Calculated properties

Q: What does DFT-PBEsol give for Zn2SSe [No. 26]?
A: The static dielectric constant is 9.5.

Task: estimate the DFT (LDA) result for Sn2GeC3N8 [No. 6].
Answer: volume 9.6 Å³/atom

Task: estimate the DFT-PBE result for NiAgIn3 [No. 156].
Answer: lowest optical phonon at the zone centre (negative if imaginary) 66.97 cm⁻¹

Q: What does DFT-PBEsol give for WMoC [P3m1]?
A: The lowest optical phonon at the zone centre (negative if imaginary) is 163.9 cm⁻¹.

Task: estimate the DFT-PBE result for neutral V_Hf (site 1 of 2) in GeHf5N8 [No. 82] (calculated in a cell of 28 atoms).
Answer: net spin moment of the cell 4 μB and largest spin moment on one atom 0.526 μB

Q: What does MACE-MPA-0+D3(BJ) (machine-learned potential) give for Cd2P2O7 [No. 12]?
A: The shear modulus (Hill average) is 39.64 GPa, the Young's modulus (Hill average) is 105.6 GPa, the highest zone-centre vibration of the computed cell is 1048 cm⁻¹, the Poisson's ratio (Hill average) is 0.332, the longitudinal speed of sound in a polycrystal is 5.775 km/s and the transverse speed of sound in a polycrystal is 2.894 km/s.

Task: estimate the hybrid DFT (HSE06) result for Br_Se in Th2N2Se [No. 139] (1 out of 5).
Answer: computed widest gap near the Fermi level 2.506 eV and computed gap between filled and empty levels 0.000 eV

Task: estimate the DFT-PBE result for the (110) surface of MnFePtGa [F-43m] (4.2 Å film).
Answer: work function 4.39 eV